Simulation summary

Crystal; Case; Method; Remark; Result
W (110), bare; "reaction MoCl5 → MoCl4* + Cl* at a full inhibitor layer of 1-hexene (bound by BuCHCH2 → C6H11* + ½ H2; 3.4 per nm²), 1.48 nm² cell, gas at 10 Pa"; transition-state theory on rev-vdW-DF2//r2SCAN+rVV10; "not checked against measurements; from a constrained structure, not a true saddle; other bonds change too; the inhibitors move aside, over an unknown barrier; the rate leaves out the wait in a deeper state, so may be far too fast; the top may be a constrained point on the way into the layer; with estimated vibrations"; base-10 logarithm of the reverse rate coefficient in s⁻¹ at 400 °C -5.2
reactant complex (RC) for HfI₄ + Si(OH)(OSiH₃)₃ → Hf(OH)I₃ + SiI(OSiH₃)₃ in the gas phase; "singlet; second reactant: a molecular model of a lone silanol; surface modeled: silica"; ωB97X-D3(BJ); -; "r_Hf–I (bond cleaved in the reaction) 2.77 Å; Hf–I Mayer BO (bond cleaved in the reaction) 1.03; r_Si–O (bond cleaved in the reaction) 1.67 Å; Si–O Mayer BO (bond cleaved in the reaction) 1.08; distance between the Hf and O atoms that become bonded in the reaction 2.34 Å; Mayer bond index of the Hf-O bond that the reaction creates 0.35"